orthorhombic Co$_3$Ru$_3$Mo$_2$ [Amm2, #38]; r²SCAN; density of electronic states g(E) within roughly 0.2 eV on either side of the Fermi level 0.772 states/eV per atom
rhombohedral GaPt [R$\bar{3}$m, #166]; HSE06; density of electronic states g(E) within roughly 0.2 eV on either side of the Fermi level 0.278 states/eV per atom; Fermi velocity averaged over the Fermi surface 10.81 10⁵ m/s
tetragonal GaV$_4$Si [P4/mmm, #123]; r²SCAN; density of electronic states g(E) within roughly 0.2 eV on either side of the Fermi level 0.710 states/eV per atom
tetragonal Ni$_2$Pt$_3$Co$_2$ [I4mm, #107], uniaxially strained by +1.2% along [110]; HSE06; density of electronic states g(E) within roughly 0.2 eV on either side of the Fermi level 0.370 states/eV per atom; spin polarization near the Fermi level -31.19 %; maximum local spin moment 2.461 μ_B; strain energy -7.715 meV per atom; σ (uniaxial, tension positive) 0.104 GPa
orthorhombic Sn$_6$V$_2$Nb [C222, #21]; optB88-vdW; density of electronic states g(E) within roughly 0.2 eV on either side of the Fermi level 0.665 states/eV per atom; spin polarization near the Fermi level 32.64 %; maximum local spin moment 0.831 μ_B
MoNi5 [P-62m]; LDA; density of electronic states g(E) within roughly 0.2 eV on either side of the Fermi level 1.139 states/eV per atom
hexagonal ZnTi$_4$SiC$_2$ [P$\bar{6}$m2, #187]; MS-PBEl; density of electronic states g(E) within roughly 0.2 eV on either side of the Fermi level 0.447 states/eV per atom
Pt8AgAu [P2/m]; PBEsol; density of electronic states g(E) within roughly 0.2 eV on either side of the Fermi level 1.388 states/eV per atom
Mg2Co2Ga3 [C2/m], +2% biaxial strain in the (001) plane, other dimensions held; PBEsol; density of electronic states g(E) within roughly 0.2 eV on either side of the Fermi level 0.600 states/eV per atom; strain energy 6.694 meV per atom; average in-plane stress (tensile positive) 3.445 GPa
SnSi3 [P-4m2], on the lattice of GeSi3; r²SCAN; density of electronic states g(E) within roughly 0.2 eV on either side of the Fermi level 0.030 states/eV per atom
hexagonal Ni$_5$Ir [P$\bar{6}$2m, #189], P = 8 GPa; v2-sregTM; density of electronic states g(E) within roughly 0.2 eV on either side of the Fermi level 1.371 states/eV per atom; spin polarization near the Fermi level -57.73 %; maximum local spin moment 0.737 μ_B
Mo2VN [P63/mmc]; AM05; density of electronic states g(E) within roughly 0.2 eV on either side of the Fermi level 0.781 states/eV per atom
tetragonal Cd$_5$TiSc$_4$ [P4/mmm, #123], under biaxial strain of +1% in the (110) plane, other dimensions fixed; HISS; density of electronic states g(E) within roughly 0.2 eV on either side of the Fermi level 0.472 states/eV per atom; spin polarization near the Fermi level -6.01 %; maximum local spin moment 1.259 μ_B
trigonal RuZrSb [P31m, #157]; LDA; density of electronic states g(E) within roughly 0.2 eV on either side of the Fermi level 0.496 states/eV per atom
IrGe [Pnma], +1.8% shear strain between [100] and [001]; vdW-DF2; density of electronic states g(E) within roughly 0.2 eV on either side of the Fermi level 0.488 states/eV per atom; strain energy 0.992 meV per atom; shearing stress (τ) 1.000 GPa
rhombohedral InCr$_2$C [R3m, #160]; r2SCAN+rVV10; density of electronic states g(E) within roughly 0.2 eV on either side of the Fermi level 0.809 states/eV per atom; Fermi velocity averaged over the Fermi surface 2.612 10⁵ m/s
Cd2PtSn [Cmc21]; MVS; density of electronic states g(E) within roughly 0.2 eV on either side of the Fermi level 0.327 states/eV per atom
tetragonal Al$_5$Ni$_2$Ta [I4/mmm, #139]; PBEsol; density of electronic states g(E) within roughly 0.2 eV on either side of the Fermi level 0.290 states/eV per atom; modulus of rigidity (Hill average) 91.26 GPa; aggregate Young's modulus Y (VRH) 227.6 GPa; elastic stiffness c11 269.1 GPa; elastic stiffness c12 72.58 GPa; elastic stiffness c13 108.0 GPa
tetragonal Al$_3$Ni$_2$Co$_2$Hf [P$\bar{4}$m2, #115], lattice fixed to that of HfCo$_2$Ni$_2$Ga$_3$; PBEsol; density of electronic states g(E) within roughly 0.2 eV on either side of the Fermi level 0.736 states/eV per atom
tetragonal Sr$_2$Pd$_4$As$_3$Pb [P$\bar{4}$m2, #115]; PBEsol; density of electronic states g(E) within roughly 0.2 eV on either side of the Fermi level 0.558 states/eV per atom
tetragonal Fe$_5$ZrSc$_4$ [P4/mmm, #123]; PBEsol; density of electronic states g(E) within roughly 0.2 eV on either side of the Fermi level 1.284 states/eV per atom; spin polarization near the Fermi level -59.70 %; maximum local spin moment 1.026 μ_B; modulus of rigidity (Hill average) 54.02 GPa; aggregate Young's modulus Y (VRH) 141.8 GPa; elastic stiffness c11 219.9 GPa
tetragonal Al$_2$CuCo [P4/mmm, #123], lattice fixed to that of RuCuAl$_2$; optB86b-vdW+SOC; density of electronic states g(E) within roughly 0.2 eV on either side of the Fermi level 0.382 states/eV per atom; maximum local spin moment 0.634 μ_B; maximum magnitude of the site-projected orbital moment 0.029 μ_B
tetragonal BiInNiPd [P4mm, #99]; LAK; density of electronic states g(E) within roughly 0.2 eV on either side of the Fermi level 0.424 states/eV per atom; Fermi velocity averaged over the Fermi surface 5.814 10⁵ m/s
CoNiGe2Si2 [R3m], +1% biaxial strain in the (0001) plane; PBEsol; density of electronic states g(E) within roughly 0.2 eV on either side of the Fermi level 0.237 states/eV per atom; strain energy 2.268 meV per atom; average in-plane stress (tensile positive) 2.613 GPa
Lu2NO [R-3m]; BEEF-vdW; density of electronic states g(E) within roughly 0.2 eV on either side of the Fermi level 0.226 states/eV per atom; Fermi velocity averaged over the Fermi surface 8.383 10⁵ m/s
tetragonal TiCo$_2$Mo [I4/mmm, #139], P = 10 GPa; revTPSS; density of electronic states g(E) within roughly 0.2 eV on either side of the Fermi level 1.062 states/eV per atom; Fermi velocity averaged over the Fermi surface 3.487 10⁵ m/s
Ti6Y2N [P-3m1], at 1.5 GPa; PBEsol; density of electronic states g(E) within roughly 0.2 eV on either side of the Fermi level 1.129 states/eV per atom
rhombohedral BiInS$_2$ [R$\bar{3}$m, #166], under biaxial strain of +1.6% in the (0001) plane; r²SCAN; density of electronic states g(E) within roughly 0.2 eV on either side of the Fermi level 0.140 states/eV per atom; strain energy 4.664 meV per atom; average in-plane stress (tensile positive) 1.811 GPa
hexagonal PbRhSc$_3$Y$_3$Si [P$\bar{6}$, #174]; MS2 (remark: doubtful: the average over energy may be far from the value at the Fermi level itself, and can even change the other way); density of electronic states g(E) within roughly 0.2 eV on either side of the Fermi level 1.016 states/eV per atom
MoPt3Si5 [P3m1]; r²SCAN; density of electronic states g(E) within roughly 0.2 eV on either side of the Fermi level 0.443 states/eV per atom; modulus of rigidity (Hill average) 34.91 GPa; aggregate Young's modulus Y (VRH) 98.11 GPa; elastic stiffness c11 215.1 GPa; elastic stiffness c12 151.0 GPa; elastic stiffness c13 140.6 GPa
hexagonal Bi$_2$Ga$_2$Ca [P6$_3$/mmc, #194]; HSE06; density of electronic states g(E) within roughly 0.2 eV on either side of the Fermi level 0.029 states/eV per atom; modulus of rigidity (Hill average) 25.39 GPa; aggregate Young's modulus Y (VRH) 63.05 GPa; elastic stiffness c11 78.68 GPa; elastic stiffness c12 25.75 GPa; elastic stiffness c13 22.76 GPa
NbNi2Si2 [I4/mmm]; PBEsol; density of electronic states g(E) within roughly 0.2 eV on either side of the Fermi level 0.592 states/eV per atom; modulus of rigidity (Hill average) 87.84 GPa; aggregate Young's modulus Y (VRH) 231.2 GPa; elastic stiffness c11 285.6 GPa; elastic stiffness c12 164.3 GPa; elastic stiffness c13 163.2 GPa